First-principles data

DFT (r2SCAN) predicts that NaSr₂MnH₆ [Fm-3m, no. 225] has a formation energy relative to the convex hull of 60 meV per atom. DFT (r2SCAN) gives Ca8P2N3 [C2/m] a formation energy relative to the convex hull of 104 meV per atom and a cohesive energy of the solid of 3.97 eV atom⁻¹. DFT (r2SCAN) predicts that Mg₃In₆Sn₂ [P1, no. 1] has a formation energy relative to the convex hull of 102 meV per atom. r2SCAN+rVV10 predicts that Cs8I3Br4 [C2/m] has a formation energy relative to the convex hull of 63 meV per atom, a cohesive energy of the solid of 2.86 eV atom⁻¹, a D_calc of 3.54 g/cc and a formation energy with SOC of -1.751 eV atom⁻¹. DFT (r2SCAN) gives BaNiN [P4/mmm, no. 123] a formation energy relative to the convex hull of 12 meV per atom. When Y3Al2 (phase not stated) is measured, the density is 4.101 g/cm³ (X-ray density). DFT (r2SCAN) gives Y₃Al₂ [P4₂/mnm, no. 136] a formation energy relative to the convex hull of 0.0 meV per atom, a cohesive energy of the solid of 4.31 eV atom⁻¹, a DOS(EF) of 0.67 per eV per atom, a bare electronic specific heat coefficient γ of 7.90 mJ/(mol K²) and a D_calc of 4.09 g/cc. DFT (r2SCAN) gives ordered In₀.₇₅Ga₀.₂₅ [Fm-3m, no. 225] a formation energy relative to the convex hull of 103 meV per atom. DFT (r2SCAN) gives TiV₂Al₃ [Cmmm, no. 65] a formation energy relative to the convex hull of 20 meV per atom. DFT (r2SCAN) gives LiPuOTe [P4/nmm, no. 129] a formation energy relative to the convex hull of 31 meV per atom. DFT (r2SCAN) gives Ti₅MoMn₆ [Immm, no. 71] a formation energy relative to the convex hull of 39 meV per atom. r2SCAN+rVV10 gives Sr4PaN4 [C2/m] a formation energy relative to the convex hull of 41 meV per atom, a cohesive energy of the solid of 5.00 eV atom⁻¹, a D_calc of 5.81 g/cc and a formation energy with SOC of -1.248 eV atom⁻¹. r2SCAN+rVV10 predicts that Ba6RhP2 [C2/m] has a formation energy relative to the convex hull of 38 meV per atom, a cohesive energy of the solid of 3.67 eV atom⁻¹, a DOS(EF) of 0.14 per eV per atom, a bare electronic specific heat coefficient γ of 2.97 mJ/(mol K²) and a D_calc of 3.90 g/cc. r2SCAN+rVV10 gives La₃AlO [Cmcm, no. 63] a formation energy relative to the convex hull of 96 meV per atom, a cohesive energy of the solid of 5.25 eV atom⁻¹, a DOS(EF) of 0.58 per eV per atom, a bare electronic specific heat coefficient γ of 6.80 mJ/(mol K²) and a D_calc of 5.98 g/cc. DFT (r2SCAN) predicts that Sm₃Ru [Pnma, no. 62] has a formation energy relative to the convex hull of 0.0 meV per atom. DFT (r2SCAN) predicts that Ca3NS [C2/c] has a formation energy relative to the convex hull of 79 meV per atom, a cohesive energy of the solid of 4.24 eV atom⁻¹ and a D_calc of 2.37 g/cc. DFT (r2SCAN) gives Y₃ReC₃ [Cmcm, no. 63] a formation energy relative to the convex hull of 0.0 meV per atom, a cohesive energy of the solid of 6.64 eV atom⁻¹, a DOS(EF) of 0.30 per eV per atom, a bare electronic specific heat coefficient γ of 5.04 mJ/(mol K²), a D_calc of 6.91 g/cc and a formation energy with SOC of -0.527 eV atom⁻¹.